DFT results

DFT (PBEsol) gives the (310) face of ordered Zr0.2Ti0.8N (#87) a WF of 2.78 eV. r2SCAN meta-GGA gives the (010) face of VCoB3 (#63) (NM calculation) a WF of 5.08 eV. r2SCAN meta-GGA gives the (100) face of ScZr3C3Br2 (#13) a WF of 4.48 eV. r2SCAN meta-GGA gives the (11-2) face of ScTi5N4 (#12) a WF of 3.25 eV. r2SCAN meta-GGA predicts that the (001) face of Ni3Cd2Ga2 (#139) (NM calculation) has a WF of 4.02 eV. r2SCAN meta-GGA gives the (001) face of molybdenum monocarbide (#71) a WF of 5.35 eV. As measured, MoC (phase not stated) has a work function of 3.8 eV. r2SCAN+rVV10 gives the (111) face of In3SbSe3 (#62) a WF of 4.45 eV. r2SCAN meta-GGA gives the (11-22) face of YNi4B (#191) (NM calculation) a WF of 3.99 eV.